DFT results

Crystal, Space group, System, Theory, Remark, Result
Pd7In3, C2/m, -, PBEsol, -, compression modulus 164 GPa
ScPd5Sb, P4/mmm, "neutral vacant palladium site (12-fold site), 28-atom cell, from the pure elements", LAK, doubtful: it includes the strain energy of another functional's geometry, E_form 1.7 eV
(11-20) Cd3ZnSTe3 surface, R3m, 8.8 Å film, HSE06, -, calculated minimum direct energy gap 2.265 eV
Ba4Sr5Ir, I4/mmm, "neutral Ba vacancy, 30-atom cell", OFR2, -, electronic density of states near the Fermi level (within about 0.4 eV) 1.186 states/eV per atom
(100) BaPd2InGe surface, P4/nmm, 4.5 Å film, PBEsol, -, calculated band gap 0.0 eV
TiW6, R-3, -, EAM (force field), without LO-TO splitting, highest phonon wavenumber at q = 0 (without LO–TO splitting) 285 cm^-1
(100) Nb2Cu surface, P4/nmm, 8.1 Å film, HSE06, -, calculated band gap 0.0 eV
CaH2O2, P-3m1, "neutral vacant hydrogen site, 70-atom cell", r2SCAN, -, total magnetization of the cell 1 μ_B; largest single-site spin moment (m_max) 0.890 μ_B
SrCoSi, P4/nmm, "(100) surface, 9.7 Å film", mBEEF, -, electron work function 3.2 eV
MgV2Rh3, P4/mmm, "(110) surface, 8.0 Å film", PBEsol, -, surface formation energy 2.2 J/m²
Fr4NaAg3S4, C2/m, -, HSE06, -, calculated band gap 2.5 eV
Ga2AlAs3, Cc, -, PBEsol, without LO-TO splitting, highest phonon wavenumber at q = 0 (without LO–TO splitting) 349 cm^-1